Calculated properties

optB88-vdW run on monoclinic SrSbO2Br in P2_1/m finished: hole mass (harmonic mean over directions) = 1.035 m_e
GLLB-SC run on BaCaZn2Bi2H2 in Pm, 1 + 1 superlattice finished: hole mass (harmonic mean over directions) = 0.068 m_e
DFT-LDA run on ZnCN2 in R-3m (remark: doubtful) finished: hole mass (harmonic mean over directions) = 0.855 m_e
DFT (PBEsol) run on orthorhombic SrTiO3 in Amm2 (remark: doubtful) finished: hole mass (harmonic mean over directions) = 1.121 m_e
PBEsol+U run on α-CuGaO2 finished: hole mass (harmonic mean over directions) = 1.871 m_e
optB86b-vdW run on hexagonal MoWN4 in P-6m2, 1 + 1 superlattice finished: hole mass (harmonic mean over directions) = 0.437 m_e
rev-vdW-DF2 run on monoclinic SnPbO2 in Pm, 3 + 3 superlattice finished: hole mass (harmonic mean over directions) = 1.798 m_e
r2SCAN meta-GGA run on CdHgMg4S2Te3Se in Cm, 2 + 2 superlattice finished: hole mass (harmonic mean over directions) = 0.334 m_e
r2SCAN+rVV10 run on ZrTiSe2H2Br2 in R3m, 1 + 1 superlattice finished: hole mass (harmonic mean over directions) = 0.910 m_e
r2SCAN+D3(BJ) run on rhombohedral ZrSeHBr in R3m finished: hole mass (harmonic mean over directions) = 0.741 m_e
HSE06 hybrid DFT run on monoclinic LaCl2I in P2_1/m (remark: doubtful) finished: hole mass (harmonic mean over directions) = 1.731 m_e
DFT (PBEsol) run on AlGaSSe2 in Imm2, 1 + 1 superlattice finished: hole mass (harmonic mean over directions) = 0.378 m_e, median energy of the optical transitions = 5.557 eV